Calculated properties

| crystal | space group | system | method | result |
|---|---|---|---|---|
| Ta<sub>2</sub>ScYO<sub>8</sub> | P2 | - | rSCAN | formation energy per atom -3.55 eV atom⁻¹ |
| ordered Ba<sub>0.5</sub>Sr<sub>0.5</sub>Ga<sub>2</sub> | Pmmm | at the lattice parameters of BaCaGa<sub>4</sub> | DFT (PBE) | min. optical phonon freq. at Γ (imag. as negative) 72.22 cm^-1 |